DFT results

- Cs2SrMgBr6 in Fm-3m: r2SCAN (remark: without LO-TO splitting) highest zone-center phonon 223 cm⁻¹
- HfSn2O6 in P-31m, no. 162: N12 volume 12 Å³ per atom
- LaNi3Cu2 in P6/mmm, no. 191: HSE06 density of states within about 0.4 eV of the Fermi level 0.354 states/eV per atom
- SnPtS4 in P-3m1, no. 164: rev-vdW-DF2 formation energy -0.5 eV per atom
- ordered Cs1.5K0.5AuP in Pm, no. 6: SOGGA11 (remark: doubtful: it includes the strain energy of another functional's geometry) formation energy -0.1 eV per atom
- BiSbNb2O8 in I-4, no. 82: r2SCAN volume 13 Å³ per atom
- VPd2Ni2 in C2/m, no. 12: HSE06 formation energy -0.1 eV per atom
- PtPb2 in Fm-3m, no. 225: PBEsol (remark: without LO-TO splitting) highest zone-center phonon 104 cm⁻¹